Calculated properties

With r²SCAN+rVV10, we obtain for PbGa₂SiS₆ in P1 a density of 4.10 g cm⁻³ and a cohesive energy of 4.00 eV atom⁻¹.
With r²SCAN, we obtain for Be₂In₂Te₅ in C2 a magnetic moment of 0.0 μB per atom.
With r²SCAN, we obtain for Rb₂Li₂ZrTe₄ in Ibam a magnetic moment of 0.0 μB per atom.
With PBEsol, at 300 K with vibrations, we obtain for Tm₂Cd₆Zn in C2/m a PBEsol volume at 300 K including vibrational effects of 21.18 Å³/atom.
With r²SCAN, we obtain for iridium(VI) oxide (IrO₃) in R3̄c a heat of formation of -0.6 eV atom⁻¹.
Calculations on PdP₂Br₆ in R3̄ with r²SCAN yield an electric field gradient V_zz at the Br site of 65.04 10²¹ V/m², a η_Q(Br) of 0.05, a ν_NQR(⁷⁹Br) of 242.8 MHz and a ⁷⁹Br nuclear quadrupole coupling constant of 485.5 MHz.
With r²SCAN, of the electrons alone, at long wavelengths, we obtain for NaAu₃Te₂ in R3̄m a Δn of 0.342.
Calculations on barium boride (BaB₆) in Pm3̄m with r²SCAN yield a −ε_1/ε_2 at 800 nm of 0.00, a reflectivity at 800 nm of 29 %, a daylight transmittance at a film thickness of 10 nm of 55 % and a variation of reflectance R with polarisation at 800 nm of 0 points.
Calculations on LaSbN₂ in C2/c with r²SCAN+rVV10 with independent particles and HSE06's gap, at long wavelengths yield a static birefringence Δn (IPA) of 0.587 and a zero-frequency IPA refractive index n(0) of 3.09.
With r²SCAN, we obtain for Cu₂SiSe₃ in Cc a V/N of 21 Å³/atom.
Calculations on BiBr₂F in Immm with vdW-DF-cx yield a density of 5.34 g cm⁻³ and a decomposition energy (negative if stable) of 50 meV per atom.
With PBEsol, we obtain for ThOs₂Al in R3̄m a V/N of 18 Å³/atom.